Computed values

compound & space group & method & min. optical phonon freq. at Γ (imag. as negative) [cm^-1] \\
\hline
Ge2Si & Fm-3m, No. 225 & r2SCAN & 136.3 \\